Calculated properties

With DFT (LDA), we obtain for LiZr2N3 (P-3m1) (remark: doubtful) a hole effective mass m$_h$* harmonically averaged over directions of 0.764 m_e.

Calculations on B$_5$P$_2$AsBi$_2$ (P1, no. 1) with HLE16 yield a hole effective mass m$_h$* harmonically averaged over directions of 0.340 m_e.

Calculations on BaLaS2F (P4/nmm) with r2SCAN+SOC yield a hole effective mass m$_h$* harmonically averaged over directions of 1.520 m_e.

Calculations on NaLiScSbS$_4$ (P2/m, no. 10) with LDA (VWN) yield a hole effective mass m$_h$* harmonically averaged over directions of 0.294 m_e.

With DFT-r2SCAN, we obtain for CdSiAsP (I2$_1$2$_1$2$_1$, no. 24) a hole effective mass m$_h$* harmonically averaged over directions of 0.237 m_e, a largest normal-mode wavenumber at the simulation cell's Brillouin-zone center of 461.0 cm^-1 and an E$_{mix}$ (ref. CdSiP$_2$ and CdSiAs$_2$, both I$\bar{4}$2d) of 6.296 meV per atom.

Calculations on Cu$_4$LaSb$_3$O$_4$S$_2$Se$_2$ (I4mm, no. 107) with DFT-r2SCAN yield a hole effective mass m$_h$* harmonically averaged over directions of 0.692 m_e and an E$_{mix}$ (ref. Cu$_2$Sb$_2$O$_2$SSe and Cu$_2$La$_2$O$_2$SSe, both P4mm) of -31.50 meV per atom.

Calculations on LuH$_2$Br (R$\bar{3}$m, no. 166) with DFT (LDA) yield a hole effective mass m$_h$* harmonically averaged over directions of 0.192 m_e.

With DFT-r2SCAN, we obtain for YAgS2 (P3m1) a hole effective mass m$_h$* harmonically averaged over directions of 0.995 m_e.

Calculations on KRbAl$_2$As$_2$O (P$\bar{1}$, no. 2) with PBEsol+D3(BJ) (remark: doubtful) yield a hole effective mass m$_h$* harmonically averaged over directions of 0.412 m_e.

With DFT-r2SCAN, we obtain for Cs8S2TeSe (C2/m) (remark: doubtful) a hole effective mass m$_h$* harmonically averaged over directions of 2.385 m_e.

Calculations on Mg$_2$Al$_2$Se$_3$Te$_2$ (P$\bar{3}$m1, no. 164) with r2SCAN+D3(BJ) (remark: doubtful: two programs disagree under rVV10) yield a hole effective mass m$_h$* harmonically averaged over directions of 0.703 m_e.

Calculations on ordered GaSe$_{0.125}$S$_{0.875}$ (Cm, no. 8) with r2SCAN+D3(BJ) yield a hole effective mass m$_h$* harmonically averaged over directions of 0.455 m_e and an E$_{mix}$ (ref. GaSe and GaS, both P$\bar{6}$m2) of 3.638 meV per atom.